Simulation summary

r2SCAN predicts that AgGa7 (Fm-3m) has an atomic volume of 17.6 Å³ per atom.
r2SCAN predicts that Sr2CaMg6 (P6/mmm) has an atomic volume of 31.5 Å³ per atom.
r2SCAN predicts that hexagonal LaPd6As4 (P-6m2) has an atomic volume of 17.3 Å³ per atom.
r2SCAN predicts that YPd6In (P4/mmm) has an atomic volume of 16.6 Å³ per atom.
r2SCAN+rVV10 predicts that monoclinic Tl3In2Br5 (C2/m) has an atomic volume of 35.6 Å³ per atom.
r2SCAN gives orthorhombic LaY3Au2 (Pmc21) an atomic volume of 27.4 Å³ per atom.
r2SCAN predicts that hexagonal TiMnAs (P-62m) has an atomic volume of 14.7 Å³ per atom.
r2SCAN+U gives monoclinic CuCo3(PO4)4 (Pm) an atomic volume of 11.3 Å³ per atom.